Calculated properties

* ruthenium metal [P63/mmc], cleavage fracture on a (0001) plane decorated with Hf_Ru substitutional defects, 3.95 Hf per nm² or 1 per 4 primitive cells of the plane, neutral cell, cut between atomic planes 2.13 Å apart: r2SCAN cleavage stress σ at an opening of 0.25 Å (unrelaxed) 28.9 GPa, cleavage stress σ at an opening of 0.45 Å (unrelaxed) 35.8 GPa, cleavage stress σ at an opening of 0.57 Å (unrelaxed) 36.6 GPa, cleavage stress σ at an opening of 0.65 Å (unrelaxed) 36.2 GPa, cleavage stress σ at an opening of 0.9 Å (unrelaxed) 32.5 GPa, cleavage stress σ at an opening of 1.4 Å (unrelaxed) 21.1 GPa
* SiC [P63mc], cleavage on the (10-14) plane, 4H polytype, cut between atomic planes 0.16 Å apart, with Si outermost on one side and C on the other: r2SCAN cleavage stress σ at an opening of 1.05 Å (unrelaxed) 54.7 GPa, cleavage stress σ at an opening of 1.4 Å (unrelaxed) 30.2 GPa, cleavage stress σ at an opening of 1.9 Å (unrelaxed) 13.1 GPa, cleavage stress σ at an opening of 2.6 Å (unrelaxed) 3.13 GPa, cleavage stress σ at an opening of 3.6 Å (unrelaxed) 0.45 GPa
* AlTi2C [P63/mmc], (11-20) cleavage, MAX-phase structure, cut between atomic planes 1.53 Å apart, with Ti, Al and C outermost on both sides: r2SCAN (remark: r2SCAN probably overstates the clean faces' magnetism) cleavage stress σ at an opening of 0.15 Å (unrelaxed) 17.8 GPa, cleavage stress σ at an opening of 0.3 Å (unrelaxed) 28.5 GPa, cleavage stress σ at an opening of 0.45 Å (unrelaxed) 34.0 GPa, cleavage stress σ at an opening of 0.6 Å (unrelaxed) 35.7 GPa, cleavage stress σ at an opening of 0.8 Å (unrelaxed) 34.2 GPa, cleavage stress σ at an opening of 1.05 Å (unrelaxed) 29.1 GPa
* Si2N2O [Cmc21], cleavage on the (110) plane, sinoite structure, axes c < b < a, cut between atomic planes 1.47 Å apart, with N outermost on both sides: r2SCAN cleavage stress σ at an opening of 0.15 Å (unrelaxed) 28.6 GPa, cleavage stress σ at an opening of 0.3 Å (unrelaxed) 41.2 GPa, cleavage stress σ at an opening of 0.45 Å (unrelaxed) 44.9 GPa, cleavage stress σ at an opening of 0.6 Å (unrelaxed) 43.7 GPa, cleavage stress σ at an opening of 0.8 Å (unrelaxed) 38.4 GPa, cleavage stress σ at an opening of 1.05 Å (unrelaxed) 29.9 GPa
* cobalt disilicide [Fm-3m], cleavage fracture on a (111) plane decorated with In_Si substitutional defects, fluorite-type structure, 2.05 In per nm² or 1 per 4 primitive cells of the plane, neutral cell, cut between atomic planes 1.53 Å apart, with Si outermost on both sides: r2SCAN cleavage stress σ at an opening of 0.25 Å (unrelaxed) 23.6 GPa, cleavage stress σ at an opening of 0.45 Å (unrelaxed) 26.6 GPa, cleavage stress σ at an opening of 0.65 Å (unrelaxed) 24.5 GPa, cleavage stress σ at an opening of 0.9 Å (unrelaxed) 19.6 GPa, cleavage stress σ at an opening of 1.4 Å (unrelaxed) 8.46 GPa, cleavage stress σ at an opening of 2.2 Å (unrelaxed) 2.21 GPa
* TiO2 [I41/amd], cleavage on the (101) plane, anatase structure, cut between atomic planes 1.18 Å apart, with O outermost on both sides: r2SCAN cleavage stress σ at an opening of 0.15 Å (unrelaxed) 18.1 GPa, cleavage stress σ at an opening of 0.3 Å (unrelaxed) 24.3 GPa, cleavage stress σ at an opening of 0.38 Å (unrelaxed) 24.9 GPa, cleavage stress σ at an opening of 0.45 Å (unrelaxed) 24.5 GPa, cleavage stress σ at an opening of 0.6 Å (unrelaxed) 22.1 GPa, cleavage stress σ at an opening of 0.8 Å (unrelaxed) 17.7 GPa
* MoSi2 [P6222], cleavage on the (0001) plane, C40 structure, cut between atomic planes 2.19 Å apart, with Mo and Si outermost on both sides: r2SCAN (remark: treated as a metal, though r2SCAN gives it a small gap) cleavage stress σ at an opening of 1.05 Å (unrelaxed) 24.5 GPa, cleavage stress σ at an opening of 1.4 Å (unrelaxed) 15.1 GPa, cleavage stress σ at an opening of 1.9 Å (unrelaxed) 6.40 GPa, cleavage stress σ at an opening of 2.6 Å (unrelaxed) 2.25 GPa, cleavage stress σ at an opening of 3.6 Å (unrelaxed) 0.63 GPa
* copper [Fm-3m], cleavage fracture on a (100) plane decorated with Te_Cu substitutional defects, 3.92 Te per nm² or 1 per 4 primitive cells of the plane, neutral cell, cut between atomic planes 1.79 Å apart: r2SCAN cleavage stress σ at an opening of 0.25 Å (unrelaxed) 12.6 GPa, cleavage stress σ at an opening of 0.45 Å (unrelaxed) 15.6 GPa, cleavage stress σ at an opening of 0.53 Å (unrelaxed) 15.8 GPa, cleavage stress σ at an opening of 0.65 Å (unrelaxed) 15.4 GPa, cleavage stress σ at an opening of 0.9 Å (unrelaxed) 13.1 GPa, cleavage stress σ at an opening of 1.4 Å (unrelaxed) 8.05 GPa
* CuPd [Pm-3m], cleavage on the (100) plane, cut between atomic planes 1.49 Å apart, with Cu outermost on one side and Pd on the other: r2SCAN cleavage stress σ at an opening of 1.05 Å (unrelaxed) 20.0 GPa, cleavage stress σ at an opening of 1.4 Å (unrelaxed) 15.0 GPa, cleavage stress σ at an opening of 1.9 Å (unrelaxed) 8.79 GPa, cleavage stress σ at an opening of 2.6 Å (unrelaxed) 3.62 GPa, cleavage stress σ at an opening of 3.6 Å (unrelaxed) 0.74 GPa
* cadmium(II) selenide [F-43m], (110) cleavage, cut between atomic planes 2.17 Å apart, with Cd and Se outermost on both sides: r2SCAN cleavage stress σ at an opening of 1.4 Å (unrelaxed) 4.53 GPa, cleavage stress σ at an opening of 1.9 Å (unrelaxed) 2.42 GPa, cleavage stress σ at an opening of 2.6 Å (unrelaxed) 0.93 GPa, cleavage stress σ at an opening of 3.6 Å (unrelaxed) 0.24 GPa
* titanium trialuminide [I4/mmm], (101) cleavage, D022 structure, cut between atomic planes 0.87 Å apart, with Al outermost on both sides: r2SCAN (remark: r2SCAN probably overstates the clean faces' magnetism) cleavage stress σ at an opening of 0.15 Å (unrelaxed) 11.2 GPa, cleavage stress σ at an opening of 0.3 Å (unrelaxed) 18.4 GPa, cleavage stress σ at an opening of 0.45 Å (unrelaxed) 22.7 GPa, cleavage stress σ at an opening of 0.6 Å (unrelaxed) 24.8 GPa, cleavage stress σ at an opening of 0.71 Å (unrelaxed) 25.2 GPa, cleavage stress σ at an opening of 0.8 Å (unrelaxed) 24.9 GPa
* SnAg3 [Pmmn], (001) cleavage, D0a structure, axes b < c < a, cut between atomic planes 1.75 Å apart, with Ag and Sn outermost on both sides: r2SCAN cleavage stress σ at an opening of 0.15 Å (unrelaxed) 4.70 GPa, cleavage stress σ at an opening of 0.3 Å (unrelaxed) 7.35 GPa, cleavage stress σ at an opening of 0.45 Å (unrelaxed) 8.55 GPa, cleavage stress σ at an opening of 0.6 Å (unrelaxed) 8.86 GPa, cleavage stress σ at an opening of 0.8 Å (unrelaxed) 8.45 GPa, cleavage stress σ at an opening of 1.05 Å (unrelaxed) 7.24 GPa
* titanium mononitride [Fm-3m], cleavage fracture on a (100) plane decorated with W_Ti substitutional defects, 2.79 W per nm² or 1 per 4 primitive cells of the plane, neutral cell, cut between atomic planes 2.12 Å apart, with Ti and N outermost on both sides: r2SCAN cleavage stress σ at an opening of 2.2 Å (unrelaxed) 2.64 GPa
* zirconium boride [P6/mmm], (10-11) cleavage, AlB2-type structure, cut between atomic planes 1.45 Å apart, with B outermost on both sides: r2SCAN cleavage stress σ at an opening of 0.15 Å (unrelaxed) 27.0 GPa, cleavage stress σ at an opening of 0.3 Å (unrelaxed) 41.4 GPa, cleavage stress σ at an opening of 0.45 Å (unrelaxed) 47.3 GPa, cleavage stress σ at an opening of 0.53 Å (unrelaxed) 47.9 GPa, cleavage stress σ at an opening of 0.6 Å (unrelaxed) 47.7 GPa, cleavage stress σ at an opening of 0.8 Å (unrelaxed) 43.8 GPa
* aluminium nitride [F-43m], (100) cleavage, cut between atomic planes 1.09 Å apart, with N outermost on one side and Al on the other: r2SCAN cleavage stress σ at an opening of 1.05 Å (unrelaxed) 70.9 GPa, cleavage stress σ at an opening of 1.4 Å (unrelaxed) 42.0 GPa, cleavage stress σ at an opening of 1.9 Å (unrelaxed) 14.4 GPa, cleavage stress σ at an opening of 2.6 Å (unrelaxed) 7.47 GPa, cleavage stress σ at an opening of 3.6 Å (unrelaxed) 1.06 GPa
* metallic rhodium [Fm-3m], cleavage fracture on a (111) plane decorated with Zr_Rh substitutional defects, 4.0 Zr per nm² or 1 per 4 primitive cells of the plane, neutral cell, cut between atomic planes 2.19 Å apart: r2SCAN (remark: r2SCAN probably overstates the clean faces' magnetism) cleavage stress σ at an opening of 2.2 Å (unrelaxed) 5.46 GPa